* aluminum sulfide Al2S3 in C2/m, no. 12, (100) surface plane, d_slab = 7.4 Å: LAK computed direct gap E_g,dir 2.478 eV; vs measured: bulk Al2S3 (P61): band gap = 4.1 eV
* Pt4Se5Te5Ti in P3m1, no. 156, point defect V(Te)× (site 3 of 5), 45 atoms per supercell, pure elements as reference: vdW-DF-C09 (remark: doubtful: it includes the strain energy of another functional's geometry) ΔE_f 1.96 eV
* hafnium titanium tin sulfide HfTi2SnS8 in P3m1, no. 156, point defect P(S) (site 6 of 8), 1 of 24 replaced: PET-OMat-S+D3(BJ) (machine-learned potential) energy of substitution 2.15 eV
* gallium rhodium selenide Ga16RhSe15 in P3m1, no. 156: mBEEF computed maximum gap around the Fermi energy 1.156 eV, computed HOMO-LUMO gap 0.000 eV
* intermetallic LaCuIn3 in I4mm, no. 107: PET-OMAD-S (machine-learned potential) lowest optical phonon frequency at Γ (imaginary shown as negative) 45.41 cm⁻¹
* A15 Nb3Pt in Pm-3n, no. 223: r²SCAN-L computed bandgap 0.00 eV; vs measured: band gap = 0 eV (A15, a metal, no gap)
* tungsten silicide W2Si in Fddd, no. 70, (010) surface plane, d_slab = 4.2 Å: r²SCAN+SOC workfunction 4.24 eV
* Ba2GeO2S2(010) in P2_1/m, no. 11, d_slab = 9.2 Å: HSE06 γ_surf 0.44 J/m²
* perovskite O3RuY(001), d_slab = 10.2 Å: r²SCAN (remark: doubtful: a missing or small moment may come from starting with too little spin, or none) γ_surf 1.73 J/m²
* yttrium palladium arsenide YPdAs in P31m, no. 157, point defect V(Y)×, 27-atom supercell: r²SCAN average outward displacement of the defect's nearest neighbors 0.023 Å, maximum host-atom displacement 0.244 Å
* lanthanum vanadium nitride LaVN2 in P3_121, no. 152, (10-10) surface plane, d_slab = 6.4 Å: PBEsol workfunction 3.44 eV
* manganese iridium silicide Mn2IrSi in F-43m, no. 216, (110) surface plane, d_slab = 6.1 Å: PBEsol (remark: doubtful) total magnetic moment per atom 1.00 Bohr magnetons per atom
* RhAu4, (101) film, about 10 Å thick ({531} on the underlying cubic axes), with Pt for the outermost Au: HISS+SOC (remark: doubtful) electronic density of states near the Fermi level (within about 0.2 eV) 0.344 states/eV per atom
* intermetallic Ir2CoPt(110) in P4mm, no. 99, d_slab = 3.8 Å: PET-OMat-S (machine-learned potential) γ_surf 2.48 J/m²
* titanium telluride Ti2Te in I4/mmm, no. 139, point defect V(Ti)×, 27-atom supercell: r²SCAN average outward displacement of the defect's nearest neighbors 0.011 Å, maximum host-atom displacement 0.139 Å
* MnPSe4 in C2/m, no. 12, 2D form, 1L: HSE06 total magnetic moment per atom 0.40 Bohr magnetons per atom
* V2W in P-3m1, (10-10) surface, 3.7 Å film: HSEsol computed bandgap 0.00 eV
* zirconium palladium silicide Zr2PdSi2 in Immm, no. 71, point defect V(Pd)×, 35 atoms per supercell, pure elements as reference: PET-MAD-S 1.6 (machine-learned potential) ΔE_f 2.47 eV
* Mg3SSe2(100) in Immm, no. 71, d_slab = 9.5 Å: PET-OMAD-S (machine-learned potential) γ_surf 0.88 J/m²
* intermetallic Ru2Rh3Pt4 in C2/m, no. 12: PET-MAD-S 1.6 (machine-learned potential) volume per atom 14.4 Å^3/atom
* titanium selenide Ti5Se4 in I4/m, no. 87, (001) surface plane, d_slab = 5.1 Å: PET-OMat-S (machine-learned potential) γ_surf 1.14 J/m²
* intermetallic HfV6Sn6(10-11) in P6/mmm, no. 191, d_slab = 12.4 Å: r²SCAN+rVV10+SOC workfunction 4.47 eV
* La5OSi3 in P6_3/mcm, no. 193, point defect N(O), 1 of 4 replaced: HSE06 electronic density of states near the Fermi level (within about 0.4 eV) 0.361 states/eV per atom
* intermetallic Sc3Ru2Pt in P-3m1, no. 164, point defect Ag(Pt), 1 of 6 replaced: PBEsol electronic density of states near the Fermi level (within about 0.4 eV) 0.403 states/eV per atom